r2SCAN run on MgRhGe (space group #129) finished: ε″ (interband, 3 eV) = 7.9, ε″ (interband, 5 eV) = 7.5
r2SCAN+rVV10 run on AuNb2Se6 (space group #12) finished: ε″ (interband, 3 eV) = 8.8, ε″ (interband, 5 eV) = 11
r2SCAN run on CdPd3O4 (space group #223) finished: ε″ (interband, 0.5 eV) = 19, ε″ (interband, 0.75 eV) = 7.7, ε″ (interband, 1 eV) = 6.6, ε″ (interband, 1.25 eV) = 13, ε″ (interband, 1.5 eV) = 12, ε″ (interband, 2 eV) = 12
r2SCAN run on Rh6Zn5Ge (space group #65) finished: ε″ (interband, 3 eV) = 12, ε″ (interband, 5 eV) = 4.6
r2SCAN run on Sr3Ag2 (space group R-3) finished: ε″ (interband, 3 eV) = 3.1, ε″ (interband, 5 eV) = 1.9
r2SCAN run on Ti2Pd3Au4 (space group #12) finished: ε″ (interband, 3 eV) = 27, ε″ (interband, 5 eV) = 5.9
r2SCAN run on WAlB4 (space group #71) finished: ε″ (interband, 0.5 eV) = 40, ε″ (interband, 0.75 eV) = 19, ε″ (interband, 1 eV) = 17, ε″ (interband, 1.25 eV) = 20, ε″ (interband, 1.5 eV) = 16, ε″ (interband, 2 eV) = 11
r2SCAN run on SrRh2Bi2 (space group #11) finished: ε″ (interband, 3 eV) = 7.1, ε″ (interband, 5 eV) = 7.6